Calculated properties

Task: estimate the r2SCAN+rVV10 result for a neutral Ge vacancy (site 2 of 3) in Sn2Ge3Si7 [P3m1] (36-atom cell, from the pure elements) (remark: doubtful: it includes the strain energy of another functional's geometry).
Answer: energy of formation 3.7 eV

Q: What does LAK give for a neutral Te-site vacancy (site 2 of 4) in BiSbSeTe₂ [Cm, No. 8] (30-atom cell, from the pure elements) (remark: doubtful: it includes the strain energy of another functional's geometry)?
A: The energy of formation is 0.9 eV.

Task: estimate the GGA-PBEsol result for a neutral Ba-site vacancy in double perovskite Ba₂MgWO₆ (30-atom cell, from the pure elements).
Answer: energy of formation 9.2 eV

Task: estimate the SevenNet-l3i5 (machine-learned potential) result for a neutral Ge-site vacancy (site 2 of 2) in Ge₂Si₃ [R3̄m, No. 166] (30-atom cell, Si-rich).
Answer: energy of formation 2.5 eV

Task: estimate the PET-OMat-S (machine-learned potential) result for a neutral Li-on-Co antisite (site 1 of 2) in intermetallic LiCo₂ [P6₃/mmc, No. 194] (36-atom cell, Li-rich).
Answer: energy of formation 0.7 eV

Task: estimate the GGA-PBEsol result for a neutral Mg-on-Cu antisite in C15 MgCu₂ (24-atom cell, Cu-rich).
Answer: energy of formation 0.9 eV

Task: estimate the MACE-MPA-0 (machine-learned potential) result for a neutral Ca-on-Ni antisite in calcium nickel phosphide (CaNi₂P₂) [I4/mmm, No. 139] (25-atom cell, from the pure elements).
Answer: energy of formation 2.2 eV

Q: What does GGA-PBE give for a neutral Si-site vacancy (site 1 of 2) in barium strontium silicide (BaSrSi₄) [P2/m, No. 10] (24-atom cell, from the pure elements) (remark: doubtful: it includes the strain energy of another functional's geometry)?
A: The energy of formation is 0.8 eV.

Q: What does MACE-MPA-0 (machine-learned potential) give for a neutral O-site vacancy (site 2 of 4) in HfSi₃O₈ [C2, No. 5] (24-atom cell, from the pure elements)?
A: The energy of formation is 5.8 eV.

Q: What does MACE-MPA-0 (machine-learned potential) give for a neutral In-site vacancy (site 2 of 2) in zinc indium selenide (ZnIn₂Se₄) [I4̄, No. 82] (under -1% of biaxial strain in the (001) plane, 35-atom cell, from the pure elements)?
A: The energy of formation is 2.8 eV.

Q: What does PET-MAD-S 1.6 (machine-learned potential) give for a neutral N-site vacancy in Nb₂CN [Pmm2, No. 25] (32-atom cell, from the pure elements)?
A: The energy of formation is 3.8 eV.

Task: estimate the r²SCAN result for a neutral C vacancy (site 2 of 3) in Si2CGe [Cm] (36-atom cell, from the pure elements) (remark: doubtful: it includes the strain energy of another functional's geometry).
Answer: energy of formation 0.6 eV

Task: estimate the MACE-MPA-0 (machine-learned potential) result for a neutral vanadium-site vacancy in MoVS₂Se₂ [P6̄m2, No. 187] (24-atom cell, from the pure elements) (remark: doubtful: it includes the strain energy of another functional's geometry).
Answer: energy of formation 3.5 eV

Q: What does PET-OMat-S+D3(BJ) (machine-learned potential) give for a neutral Hf-site vacancy (next to 6 S) in Hf₃S₄Se₂ [P3̄m1, No. 164] (36-atom cell, from the pure elements)?
A: The energy of formation is 9.2 eV.

Q: What does GGA-PBE give for a neutral Cu-on-In antisite in copper indium gallium oxide (Cu₂InGaO₄) [P6̄m2, No. 187] (48-atom cell, from the pure elements)?
A: The energy of formation is 2.3 eV.

Task: estimate the GGA-PBEsol result for a neutral Nb-site vacancy in intermetallic NbW₃Mo₃ [R3m, No. 160] (28-atom cell, from the pure elements).
Answer: energy of formation 4.0 eV

Q: What does r²SCAN give for a neutral C-site vacancy in Nb₆CN₂ [P3̄m1, No. 164] (36-atom cell, from the pure elements) (remark: doubtful: it includes the strain energy of another functional's geometry)?
A: The energy of formation is 2.8 eV.

Task: estimate the r²SCAN result for a neutral Ge-site vacancy in phenacite-type Ge₃N₄ (28-atom cell, Ge-rich) (remark: doubtful: it includes the strain energy of another functional's geometry).
Answer: energy of formation 9.3 eV

Q: What does GGA-PBEsol give for a neutral N-site vacancy (site 1 of 5) in indium aluminum nitride (InAl₄N₅) [R3m, No. 160] (40-atom cell, from the pure elements)?
A: The energy of formation is 1.5 eV.

Q: What does r²SCAN give for a neutral Si vacancy in ZrRuNiSi2 [I-4m2] (25-atom cell, from the pure elements)?
A: The energy of formation is 3.2 eV.

Task: estimate the SevenNet-0 (machine-learned potential) result for a neutral P-on-In antisite (next to 1 As and 3 P) in In₃P₂As [Imm2, No. 44] (30-atom cell, from the pure elements).
Answer: energy of formation 1.1 eV

Task: estimate the r²SCAN result for a neutral W-site vacancy (site 1 of 2) in tantalum tungsten silicide (TaW₃Si₈) [Pmmm, No. 47] (24-atom cell, from the pure elements) (remark: doubtful: it includes the strain energy of another functional's geometry).
Answer: energy of formation 4.3 eV

Task: estimate the GGA-PBE result for a neutral As-on-Bi antisite (site 2 of 7) in Bi₇AsSe₄ [P3m1, No. 156] (36-atom cell, from the pure elements).
Answer: energy of formation 0.1 eV

Task: estimate the GGA-PBE result for a neutral Sc-site vacancy (5-fold site) in scandium yttrium oxide (Sc₄Y₂O₉) [R3, No. 146] (60-atom cell, from the pure elements) (remark: doubtful: it includes the strain energy of another functional's geometry).
Answer: energy of formation 11.4 eV